Computed values

According to DFT-PBEsol, Ta2O5 (Cm) ([010]–[001] shear strain: +3%) has a mean electron mass of 2.54 electron masses.

According to revPBE+D3(BJ), Ca4NSbBr2 (I-4m2) (at 2 GPa) has a mean electron mass of 0.40 electron masses.

According to mBJ, Sc2InAlO6 (R3) (-1% equibiaxial strain in (0001)) has a mean electron mass of 2.74 electron masses.

At the DFT-PBEsol level, Ga4AlPAs4 (Cm) (+2.25% biaxial strain in (001), no Poisson relaxation) shows a mean electron mass of 0.04 electron masses.

At the DFT-r2SCAN level, a sheet of In3GaS4 (+0.5% biaxial strain in its plane) shows a mean electron mass of 0.27 electron masses.

According to DFT-PBEsol, Na3SbO4 (P-43n) (+1% biaxial strain in the (111) plane) has a mean electron mass of 0.40 electron masses.

According to vdW-DF-cx, HgTiO2Cl2 (Pmm2) has a mean electron mass of 0.84 electron masses.

At the RPBE level, Ba3HfTi2O9 (P4mm) shows a mean electron mass of 0.66 electron masses.